Simulation summary

| Crystal | Symmetry | System | Method | Remark | Result | measured |
|---|---|---|---|---|---|---|
| CdHgZn3S5 | Imm2 | - | PET-OMAD-S (machine-learned potential) | - | modulus of rigidity (Hill average) 25.47 GPa; E_Hill 68.03 GPa; Poisson's ratio (Voigt–Reuss–Hill average) 0.335; longitudinal sound speed in the polycrystalline material 4.447 km s⁻¹; polycrystalline transverse sound velocity 2.213 km s⁻¹; ΘD (elastic) 266.4 K | - |
| Mg4CuAl | I422 | - | PET-OMat-S (machine-learned potential) | - | modulus of rigidity (Hill average) 17.49 GPa; E_Hill 46.98 GPa; elastic stiffness constant C11 63.10 GPa; elastic stiffness constant C12 49.30 GPa; elastic stiffness constant C13 33.80 GPa; elastic stiffness constant C33 90.57 GPa | - |
| rhombohedral LaLuPS | R3m | - | PET-OMAD-S (machine-learned potential) | - | modulus of rigidity (Hill average) 32.03 GPa; E_Hill 84.85 GPa; elastic stiffness constant C11 119.2 GPa; elastic stiffness constant C12 51.62 GPa; elastic stiffness constant C13 69.99 GPa; elastic stiffness constant C33 103.8 GPa | - |
| monoclinic AuAgSn₄ | P2/m | - | PET-OMAD-S (machine-learned potential) | - | modulus of rigidity (Hill average) 7.94 GPa; E_Hill 22.85 GPa; Poisson's ratio (Voigt–Reuss–Hill average) 0.438; longitudinal sound speed in the polycrystalline material 2.878 km s⁻¹; polycrystalline transverse sound velocity 0.955 km s⁻¹; ΘD (elastic) 111.0 K | - |
| tetragonal MgIr₄Zn₂Ga | P4/mmm | - | MACE-MPA-0 (machine-learned potential) | - | modulus of rigidity (Hill average) 88.59 GPa; E_Hill 230.4 GPa; elastic stiffness constant C11 323.0 GPa; elastic stiffness constant C12 104.5 GPa; elastic stiffness constant C13 149.5 GPa; elastic stiffness constant C33 277.9 GPa | - |
| tetragonal LiFeF₄ | I-4 | - | HISS | - | modulus of rigidity (Hill average) 4.65 GPa; E_Hill 11.48 GPa; elastic stiffness constant C11 15.55 GPa; elastic stiffness constant C12 -0.77 GPa; elastic stiffness constant C13 5.71 GPa; elastic stiffness constant C33 12.84 GPa | - |
| TiMo2Sn | Ama2 | - | SevenNet-0 (machine-learned potential) | - | modulus of rigidity (Hill average) 60.14 GPa; E_Hill 162.7 GPa; Poisson's ratio (Voigt–Reuss–Hill average) 0.353; longitudinal sound speed in the polycrystalline material 5.474 km s⁻¹; polycrystalline transverse sound velocity 2.611 km s⁻¹; ΘD (elastic) 340.9 K | - |
| rhombohedral RbLi₂SbBr₆ | R-3 | - | GGA-PBEsol | - | modulus of rigidity (Hill average) 6.60 GPa; E_Hill 16.88 GPa; elastic stiffness constant C11 28.11 GPa; elastic stiffness constant C12 9.01 GPa; elastic stiffness constant C13 6.09 GPa | - |
| zinc-blende CuBr | - | at p = 2 GPa | GGA-PBEsol | - | modulus of rigidity (Hill average) 11.43 GPa; E_Hill 32.38 GPa; elastic stiffness constant C11 73.26 GPa; elastic stiffness constant C12 61.08 GPa; elastic stiffness constant C44 17.39 GPa | CuBr (F-43m) at ambient pressure: C11 43.5 GPa, C12 34.9 GPa, C44 14.7 GPa |
| triclinic RbAlBrCl₅ | P1 | - | GGA-PBEsol | - | modulus of rigidity (Hill average) 2.32 GPa; E_Hill 6.04 GPa; largest normal-mode wavenumber at the simulation cell's Brillouin-zone center 498.4 cm^-1; alloy formation enthalpy from the P1 parent compounds RbAlBr₆ and RbAlCl₆ -52.70 meV atom⁻¹; Poisson's ratio (Voigt–Reuss–Hill average) 0.299; longitudinal sound speed in the polycrystalline material 1.889 km s⁻¹ | - |
| tetragonal SrMgPd₂Zn | I-4m2 | - | PET-MAD-S 1.6 (machine-learned potential) | - | modulus of rigidity (Hill average) 23.33 GPa; E_Hill 62.54 GPa; elastic stiffness constant C11 85.41 GPa; elastic stiffness constant C12 44.20 GPa; elastic stiffness constant C13 57.96 GPa; elastic stiffness constant C33 108.0 GPa | - |
| tetragonal InB₃As₂Sb₂ | P-4m2 | - | PET-MAD-S 1.6 (machine-learned potential) | - | modulus of rigidity (Hill average) 61.27 GPa; E_Hill 149.8 GPa; elastic stiffness constant C11 176.2 GPa; elastic stiffness constant C12 27.21 GPa; elastic stiffness constant C13 59.13 GPa; elastic stiffness constant C33 169.6 GPa | - |
| tetragonal Hf₂TaMo₃ | P4mm | - | PET-OMat-S (machine-learned potential) | - | modulus of rigidity (Hill average) 53.30 GPa; E_Hill 144.6 GPa; elastic stiffness constant C11 283.1 GPa; elastic stiffness constant C12 109.5 GPa; elastic stiffness constant C13 118.3 GPa; elastic stiffness constant C33 255.7 GPa | - |
| tetragonal MgB₂GeN₄ | I-42m | - | GGA-PBEsol | - | modulus of rigidity (Hill average) 144.1 GPa; E_Hill 361.4 GPa; elastic stiffness constant C11 354.0 GPa; elastic stiffness constant C12 185.1 GPa; elastic stiffness constant C13 168.9 GPa | - |
| cubic LiHfIrGe | F-43m | - | PET-MAD-S 1.6 (machine-learned potential) | - | modulus of rigidity (Hill average) 55.81 GPa; E_Hill 149.5 GPa; elastic stiffness constant C11 193.8 GPa; elastic stiffness constant C12 135.3 GPa; elastic stiffness constant C44 85.84 GPa; Poisson's ratio (Voigt–Reuss–Hill average) 0.339 | - |
| Li2SrO2 | P-3m1 | - | PBEsol+D3 | - | modulus of rigidity (Hill average) 61.52 GPa; E_Hill 150.2 GPa; elastic stiffness constant C11 149.5 GPa; elastic stiffness constant C12 43.36 GPa; elastic stiffness constant C13 58.55 GPa | - |
| Ag2CdPbTe4 | I-42m | - | SevenNet-l3i5 (machine-learned potential) | - | modulus of rigidity (Hill average) 7.32 GPa; E_Hill 20.22 GPa; elastic stiffness constant C11 36.13 GPa; elastic stiffness constant C12 25.17 GPa; elastic stiffness constant C13 24.89 GPa; elastic stiffness constant C33 34.63 GPa | - |
| monoclinic In₃Al₂SbSe₆ | C2/m | - | PET-MAD-S 1.6 (machine-learned potential) | - | modulus of rigidity (Hill average) 22.65 GPa; E_Hill 58.86 GPa; Poisson's ratio (Voigt–Reuss–Hill average) 0.299; longitudinal sound speed in the polycrystalline material 3.787 km s⁻¹; polycrystalline transverse sound velocity 2.026 km s⁻¹; ΘD (elastic) 230.6 K | - |
| TlGaAl3As5 | Imm2 | - | SevenNet-0 (machine-learned potential) | - | modulus of rigidity (Hill average) 22.68 GPa; E_Hill 60.36 GPa; Poisson's ratio (Voigt–Reuss–Hill average) 0.331; longitudinal sound speed in the polycrystalline material 4.341 km s⁻¹; polycrystalline transverse sound velocity 2.183 km s⁻¹; ΘD (elastic) 247.8 K | - |
| tetragonal Y₂RuZn | P4/mmm | - | MACE-MPA-0 (machine-learned potential) | - | modulus of rigidity (Hill average) 34.02 GPa; E_Hill 88.27 GPa; elastic stiffness constant C11 140.8 GPa; elastic stiffness constant C12 55.55 GPa; elastic stiffness constant C13 54.49 GPa; elastic stiffness constant C33 76.01 GPa | - |
| tetragonal Y₃PdCd₂ | P4/mmm | - | PET-OMat-S (machine-learned potential) | - | modulus of rigidity (Hill average) 24.86 GPa; E_Hill 66.13 GPa; elastic stiffness constant C11 91.24 GPa; elastic stiffness constant C12 51.85 GPa; elastic stiffness constant C13 54.06 GPa; elastic stiffness constant C33 81.00 GPa | - |
| orthorhombic Ga₅P₂Sb₃ | Imm2 | - | GGA-PBEsol | - | modulus of rigidity (Hill average) 37.71 GPa; E_Hill 93.97 GPa; Poisson's ratio (Voigt–Reuss–Hill average) 0.246; empirically estimated Vickers hardness 5.694 GPa; longitudinal sound speed in the polycrystalline material 4.643 km s⁻¹; polycrystalline transverse sound velocity 2.695 km s⁻¹ | - |
| hexagonal TaNb₅Te₆ | P-62m | - | MACE-MPA-0 (machine-learned potential) | doubtful: it relaxed to a cell whose proportions differ from the given one's by over 8% | modulus of rigidity (Hill average) 58.53 GPa; E_Hill 154.2 GPa; largest normal-mode wavenumber at the simulation cell's Brillouin-zone center 181.1 cm^-1; Poisson's ratio (Voigt–Reuss–Hill average) 0.317; longitudinal sound speed in the polycrystalline material 4.833 km s⁻¹; polycrystalline transverse sound velocity 2.499 km s⁻¹ | - |
| trigonal ZrNiAuAl | P-3m1 | - | EAM (force field) | - | modulus of rigidity (Hill average) 11.55 GPa; E_Hill 33.48 GPa; elastic stiffness constant C11 114.8 GPa; elastic stiffness constant C12 108.8 GPa; elastic stiffness constant C13 92.65 GPa; elastic stiffness constant C33 171.7 GPa | - |